Simulation summary

1. TiN(111), with a full layer of O in the places of the next N, and H on one O in three, reaction C5H13O2Si* + H2 → C5H14O2Si + H* at a full inhibitor layer of trimethoxy(propyl)silane (bound by Si(nPr)(OMe)3 + H* → SiC5H13O2* + CH4O; 1.8 per nm²), 1.62 nm² cell: rev-vdW-DF2//r²SCAN+rVV10 (remark: r2SCAN+rVV10 missed its lab check on layers' densities and losses) reaction energy with the products still adsorbed, referenced to the separated reactants 1.12 eV, reaction energy including product desorption, relative to the separated reactants 2.05 eV, product desorption energy 0.93 eV
2. amorphous HfO₂ (6.7 OH/nm²) after the reaction Mo(CO)₆ → Mo(CO)₅* + CO, reaction Mo(CO)5* + H2 → Mo(CO)4(H2)* + CO, 1.19 nm² surface unit cell, gas-phase pressure of 10 Pa: transition-state theory on optB88-vdW//r²SCAN+rVV10 (remark: not checked against measurements; one patch of a glass that a learned potential made) Arrhenius activation energy for desorption of the gaseous product at 250 °C 0.34 eV, log10 of the rate coefficient for desorption of the gaseous product in s⁻¹ at 250 °C 11.2
3. clean (111) surface of copper, reaction [C2H3O2]* + HfCp2Me2 → Me* + [C2H3O2]Hf(C5H5)2Me* (HfCp2Me2 = bis(cyclopentadienyl)dimethylhafnium) at a full inhibitor layer of acetic acid (bound by AcOH → C2H3O2* + ½ H2; 6.7 per nm²), 1.48 nm² supercell: r²SCAN+rVV10 Bader partial charge on the reacting Cu atom in the transition-state structure 0.11 e, Bader partial charge on the reacting O atom in the transition-state structure -1.29 e, Bader partial charge on the reacting Hf atom in the transition-state structure 2.23 e, Bader partial charge on the reacting C atom in the transition-state structure -0.31 e
4. Ru(0001), with a quarter layer of O in hcp hollows (2×2), HfCl4 adsorbed on a full inhibitor layer of aniline (bound by aniline → C6H6N* + ½ H2; 4.0 per nm²), less one molecule per cell,, 1.76 nm² cell: transition-state theory on rev-vdW-DF2//r²SCAN+rVV10 (remark: not checked against measurements; with estimated vibrations) Arrhenius activation energy of molecular desorption at 250 °C 1.71 eV, log10 of the first-order rate constant for molecular desorption in s⁻¹ at 150 °C -3.1, log10 of the first-order rate constant for molecular desorption in s⁻¹ at 250 °C 0.8, log10 of the first-order rate constant for molecular desorption in s⁻¹ at 350 °C 3.5
5. (2×1)-reconstructed Si(100) with each dimer capped by one NH₂ and one H (NH₂ groups all on the same side of the row), reaction MoCl5 → MoCl5* (in which the surface's Si-Si bond parts), 1.18 nm² supercell: r²SCAN+rVV10 Cl–Si separation at the saddle point for the bond that forms 2.31 Å, Si-Si distance at the transition state, for a bond that the reaction breaks 2.94 Å, lower bound on the imaginary frequency along the reaction coordinate at the transition state 133 1/cm
6. methylated amorphous SiO₂ as a model for SiOCH, with 2.8 Si–CH₃ nm⁻² and 1.4 OH nm⁻², reaction O-[C3H9Si]* + SiH(NMe2)3 → O-SiH(NMe2)2* + [C3H9Si]NMe2 (SiH(NMe2)3 = tris(dimethylamino)silane) at a full inhibitor layer of (dimethylamino)trimethylsilane (bound by SiMe3(NMe2) + H* → SiC3H9* + C2H7N; 0.7 per nm²), 1.45 nm² supercell: optB88-vdW//r²SCAN+rVV10 (remark: not checked against measurements; one patch of a glass that a learned potential made; the slab may have a lower form) reaction energy with the products still adsorbed, referenced to the separated reactants -0.61 eV, reaction energy including product desorption, relative to the separated reactants -0.14 eV
7. bare Mo(110), reaction [C4H11O3Si]H* + MoCl5 → [C4H11O3Si]MoCl4* + HCl at a full inhibitor layer of butyltrihydroxysilane (bound by Si(nBu)(OH)3 → SiC4H11O3* + ½ H2; 5.2 per nm²), 1.54 nm² cell, gas at 10 Pa: transition-state theory on optB88-vdW//r²SCAN+rVV10 (remark: not checked against measurements; an unconfirmed saddle; each molecule is taken to wait as the bound ion; the reference layer relaxed to a lower form; with estimated vibrations) lg of the reactive collision probability at the surface at 400 °C -5.3
8. bare W(110), reaction [C3H4F3S]* + Hf(NMe2)4 → NMe2* + [C3H4F3S]Hf(NMe2)3 (Hf(NMe2)4 = tetrakis(dimethylamido)hafnium) at a full inhibitor layer of CF3C2H4SH (bound by CF3C2H4SH → C3H4SF3* + ½ H2; 6.1 per nm²), less one molecule per cell,, 1.48 nm² cell, gas at 10 Pa: transition-state theory on rev-vdW-DF2//r²SCAN+rVV10 (remark: not checked against measurements; an inhibitor lifts off the surface, over an unknown barrier; from a constrained structure, not a true saddle; the reference layer relaxed to a lower form; with estimated vibrations) log10(k/s⁻¹) from the adsorbed state at 250 °C -60.7